When Ag4SiGeSe2Te4 in Cm is calculated with LC-ωPBE (remark: doubtful: it includes the strain energy of another functional's geometry), the E_mix (ref. Ag2GeSeTe2 and Ag2SiSeTe2, both Cmc21) is -0.428 meV per atom.